First-principles data

HSE06 on r2SCAN+rVV10 geometries run on wurtzite LiI, 180° domain wall, (11-20) wall plane, armchair 180° wall, a-lattice strained biaxially by -3%, ⊥ P_s (remark: not checked against measurements; small changes of the gap are unreliable) finished: calculated energy band gap (of a single domain, on the supercell's k-mesh) = 5.39 eV, calculated energy band gap (with the walls, on the supercell's k-mesh) = 5.39 eV, valence band edge relative to the single-domain value = 0.01 eV, conduction band edge relative to a single domain's = 0.02 eV